Within r2SCAN, Fe<sub>6</sub>NiPt<sub>5</sub> in Immm, no. 71 is found to have a site moments (Ni) of 0.84 μB.
Cs3NaU3S8 in R-3m was studied in r²SCAN+rVV10, where its site moments (U) equals 1.92 μB.
Within r2SCAN, Ag<sub>6</sub>F<sub>12</sub>Pd in R-3, no. 148 is found to have a site moments (Ag) of 0.23 μB and a site moments (Pd) of -0.07 μB.
Within r2SCAN, N<sub>2</sub>S<sub>3</sub>U<sub>2</sub>Y in I4/mmm, no. 139 is found to have a site moments (U) of 1.31 μB and a site moments (N) of -0.14 μB.